compound  space group  case  method  remark  work function [eV]
HfZrAuAg  No. 99  (110) facet, slab thickness = 12.2 Å  DFT-PBEsol  -  4.30
LaN₂  No. 15  (010) facet, slab thickness = 8.2 Å  hybrid DFT (HSE06)  -  2.35
Ti₂Al  No. 194  (101̄0) facet, slab thickness = 7.8 Å  DFT (LDA)  -  3.95
CaGaAl2  -  (001) film, about 11 Å thick (on the ordered crystal's own axes), with Sn for the outermost Al  DFT (r2SCAN)  -  4.21
Y₂Fe₃Al  No. 194  (101̄0) facet, slab thickness = 4.5 Å  PBEsol+SOC  -  2.95
TaWMo₂  No. 71  (010) facet, slab thickness = 11.2 Å  r²SCAN+SOC  -  4.69
La3ZnIn2  P4/mmm  (110) surface, 10.6 Å film  HSE03+SOC  -  2.98
HfZrB4  P6/mmm  (11-20) surface, 9.4 Å film  BEEF-vdW  -  4.36
RuCoGa₂  No. 225  (110) facet, slab thickness = 10.3 Å  DFT (r2SCAN)  -  4.78
Pt3In2Sb  Cmcm  (010) surface, 3.5 Å film  hybrid DFT (HSE06)  doubtful  4.22
Ge₂C  No. 141  (110) facet, slab thickness = 14.7 Å  r²SCAN+rVV10  -  5.16
La₃CoGa₃Ge₂  No. 189  (101̄0) facet, slab thickness = 12.4 Å  DFT-PBEsol  -  2.82
TaNb3Mo  P-1  (100) surface, 10.3 Å film  optPBE-vdW  -  3.96
MgHf3Pt2  Pmc21  (110) surface, 7.8 Å film  DFT (r2SCAN)  -  3.59
Sc3SeS2  Immm  (001) surface, 16.7 Å film  DFT-PBEsol  -  3.07
HfTaSe₂Te₂  No. 8  nanosheet, 1 ML  HSE03  doubtful  4.50